We ran r2SCAN+rVV10 on an isolated slab with 8 metal-atom layers built from bulk P21/c ZrO2 in the (101) orientation (surface loading of 3 H2O for every 42 Å² of each face) (remark: not checked against measurements) and found that its spacing between cation layers 1 and 2 (counted from the surface, mean of both faces) is 1.603 Å, its spacing between cation layers 2 and 3 (counted from the surface, mean of both faces) is 1.746 Å, its spacing between cation layers 3 and 4 (counted from the surface, mean of both faces) is 1.683 Å and its spacing between cation layers 4 and 5 (counted from the surface, mean of both faces) is 1.715 Å.
When a free-standing rock-salt (Fm-3m) AlN(110) slab with 10 cation layers (2×2 lateral supercell (A = 46 Å²), top and bottom surfaces each carrying 5 H2O) is calculated with r2SCAN+rVV10 (remark: not checked against measurements), the spacing between cation layers 1 and 2 (counted from the surface, mean of both faces) is 1.442 Å, the spacing between cation layers 2 and 3 (counted from the surface, mean of both faces) is 1.423 Å, the spacing between cation layers 3 and 4 (counted from the surface, mean of both faces) is 1.428 Å, the spacing between cation layers 4 and 5 (counted from the surface, mean of both faces) is 1.423 Å and the spacing between cation layers 5 and 6 (counted from the surface, mean of both faces) is 1.427 Å.
We ran r2SCAN+rVV10 on a free-standing (10-10) film of 12 cation layers cut from α (corundum, R-3c) Al2O3 (indexed on a 4.8 × 4.8 × 13.0 Å cell, with 2 × (O replaced by 2 F) on each face per 62 Å² cell) (remark: not checked against measurements) and found that its spacing between cation layers 1 and 2 (counted from the surface, mean of both faces) is 1.329 Å, its spacing between cation layers 2 and 3 (counted from the surface, mean of both faces) is 1.423 Å, its spacing between cation layers 3 and 4 (counted from the surface, mean of both faces) is 1.350 Å, its spacing between cation layers 4 and 5 (counted from the surface, mean of both faces) is 1.379 Å, its spacing between cation layers 5 and 6 (counted from the surface, mean of both faces) is 1.365 Å and its spacing between cation layers 6 and 7 (counted from the surface, mean of both faces) is 1.375 Å.
When a free-standing (100) film of 6 cation layers cut from rutile (P42/mnm) GeO2 (2×2 cell, with 5 H2O taken up on each face per 51 Å² cell) is calculated with r2SCAN+rVV10 (remark: not checked against measurements), the spacing between cation layers 1 and 2 (counted from the surface, mean of both faces) is 2.213 Å, the spacing between cation layers 2 and 3 (counted from the surface, mean of both faces) is 2.200 Å and the spacing between cation layers 3 and 4 (counted from the surface, mean of both faces) is 2.200 Å.